| Compound | Symmetry | Case | Functional | Remark | Change in rigid work of separation per Al atom relative to the pure crystal [eV] | Critical stress σ_c for rigid cleavage, estimated at the r²SCAN peak-stress opening [GPa] | Relative change in peak traction compared with the pure crystal, estimated at the r2SCAN peak opening [%] |
|---|---|---|---|---|---|---|---|
| TiN | Fm-3m | cleavage through a sheet of Al on Ti sites in the (100) plane, 2.79 Al per nm² or 1 per 4 primitive cells of the plane, neutral cell, cut between atomic planes 2.12 Å apart, with Ti and N outermost on both sides | PBEsol on rescaled r²SCAN geometries | not checked against measurements | -0.10 | 33.1 | -1.3 |
| Mo | Im-3m | cleavage through a sheet of Al on Mo sites in the (100) plane, 2.52 Al per nm² or 1 per 4 primitive cells of the plane, neutral cell, cut between atomic planes 1.58 Å apart | PBEsol on rescaled r²SCAN geometries | not checked against measurements; may be of another magnetic state | -1.50 | 40.3 | -4.4 |